DFT results

## bare W(110) vs. amorphous Si3N4 (4.3 nm⁻² NH2, 4.3 nm⁻² NH), initial uptake of bis(cyclopentadienyl)dimethylhafnium after the inhibitor bis(dimethylamino)dimethylsilane (100 Pa; a layer with a one-molecule gap in each cell wherever it stays), 10 Pa precursor partial pressure
transition-state theory on r²SCAN+rVV10 (no better than guessing on published processes) results
remark: this method missed its lab check on sticking probabilities; first steps on ideal surfaces, not a film's selectivity; one patch of a glass that a learned potential made; the slab has a lower form; this approach missed its lab check on selectivity; uptake on W(110) is rough
log10[uptake rate on W(110) / uptake rate on Si3N4] at 150 °C: 8.1